First-principles data

When a Zn atom (bonded to 4 O; 3.28 Å from the defect) at an O vacancy (charge +2; the missing O was bonded to 3 In and 1 Zn; nearest metals In at 1.8 Å, Zn at 2.2 Å, In at 2.4 Å, In at 2.6 Å and Zn at 3.3 Å) in amorphous InGaZnO4 (cooled at 270 K/ps) is calculated with LAK on r²SCAN geometries (remark: such values missed their lab check; a learned potential made the glass; includes a lasting rearrangement of the glass), the quadrupole coupling C_Q of ⁶⁷Zn is 16.5 MHz.